Simulation summary

formula; space group; system; theory; remark; formation energy [eV]
hexagonal AuC2SV4; P-6m2; neutral missing S atom, 32 atoms per supercell, pure elements as reference; HSE06; doubtful: it includes the strain energy of another functional's geometry; 2.11
trigonal HfMo2N4Nb; P3m1; neutral Nb-on-Hf antisite, 32 atoms per supercell, pure elements as reference; r2SCAN; -; 0.66
trigonal HgMgSe3Zn; P3m1; neutral Hg-on-Se antisite (next to 1 Mg and 3 Zn), 24 atoms per supercell, pure elements as reference; r2SCAN; -; 3.49
monoclinic ordered InGaS1.5Se1.5; Cm; neutral S self-interstitial, 30 atoms per supercell, pure elements as reference; PET-MAD-S 1.6+D3(BJ) (machine-learned potential); -; 1.28
triclinic ordered In0.625Ga0.375Se0.5S0.5; P1; neutral S-on-Se antisite (site 3 of 4), 32 atoms per supercell, pure elements as reference; PET-MAD-S 1.6+D3(BJ) (machine-learned potential); -; -0.26
NbNiSn; F-43m; neutral Ni vacancy, 24-atom cell, from the pure elements; HSE06; doubtful: it includes the strain energy of another functional's geometry; 0.83
tetragonal AsBiSc2Zr2; I4mm; neutral Zr-on-Bi antisite, 30 atoms per supercell, pure elements as reference; r2SCAN; -; 3.43
La2Ni2Sn; P4/mbm; neutral Ni vacancy, 30-atom cell, from the pure elements; MS-B86bl; doubtful: it includes the strain energy of another functional's geometry; 0.26
Pb7HgTe8; Pmmm; neutral Pb vacancy (site 2 of 4), 32-atom cell, from the pure elements; PET-OMAD-S (machine-learned potential); -; 1.67
tetragonal MgPt2W; P4/mmm; neutral missing Pt atom, 32 atoms per supercell, pure elements as reference; r2SCAN; -; 2.89
monoclinic Nb4Si3V; C2/c; neutral missing vanadium atom, 32 atoms per supercell, pure elements as reference; rev-vdW-DF2; doubtful: it includes the strain energy of another functional's geometry; 2.89
hexagonal Ga2LaRh3; P6/mmm; neutral missing Ga atom, 36 atoms per supercell, pure elements as reference; BEEF-vdW; doubtful: it includes the strain energy of another functional's geometry; 2.19
monoclinic CoCu5Ni2; Pm; neutral O interstitial defect, 32 atoms per supercell, pure elements as reference; PBEsol; -; 0.76
monoclinic Cl4F2OsRb2; C2/m; neutral missing Cl atom, 36 atoms per supercell, pure elements as reference; SevenNet-0 (machine-learned potential); -; 1.75
RhPtPdSn; Pmmm; neutral Rh-on-Sn antisite, 32-atom cell, from the pure elements; HSE06; doubtful: it includes the strain energy of another functional's geometry; 2.99
orthorhombic ordered W0.25Mo0.75SeTe; Pmm2; neutral W-on-Se antisite (next to 2 Mo and 1 W), 24 atoms per supercell, pure elements as reference; PET-OMat-S (machine-learned potential); doubtful: it includes the strain energy of another functional's geometry; 5.09
monoclinic CoI3; C2/m; neutral H interstitial defect, 32-atom supercell, I-rich conditions; rVV10; -; 0.88
tetragonal Ag2MgS4Si; I-42m; neutral Mg-on-Si antisite, 32 atoms per supercell, pure elements as reference; PBEsol+D3(BJ); doubtful: it includes the strain energy of another functional's geometry; 0.80
Ti3N; P6322; neutral Ti vacancy, 24-atom cell, N-rich; PET-OMAD-S (machine-learned potential); -; 1.87
Sc4Pd2CuIn; R-3m; neutral Sc-on-Cu antisite, 32-atom cell, from the pure elements; HSE06; doubtful: it includes the strain energy of another functional's geometry; 1.80
Sc2In3Ga3N8; Cm; neutral In-on-Ga antisite (site 2 of 3), 32-atom cell, from the pure elements; HSE06; -; 1.05
Mg2Ir3Zn3; Amm2; neutral Zn vacancy (12-fold site), 24-atom cell, from the pure elements; LDA; doubtful: it includes the strain energy of another functional's geometry; 3.41
rhombohedral ordered Hg0.25Zn0.75S0.75Te0.25; R3m; neutral missing S atom (site 1 of 3), 32 atoms per supercell, pure elements as reference; OFR2; doubtful: it includes the strain energy of another functional's geometry; 2.09
tetragonal Ni2ScZn; P4/mmm; neutral missing Ni atom, 32 atoms per supercell, pure elements as reference; PBEsol; -; 1.17